Computed values

Crystal	Space group	Case	Functional	Remark	Hole eff. mass (directional harmonic avg.) [m₀]
rock-salt NaBr	-	-	LDA	-	0.913
tetragonal BaO2	-	pressure: 5 GPa	r²SCAN	-	2.947
yttrium indium copper oxide (YIn2Cu3O6)	C2/m	-	PBEsol	doubtful	4.077
2H-SnS2	P-3m1	-3% biaxial strain in the (0001) plane	PBE+D3	-	0.508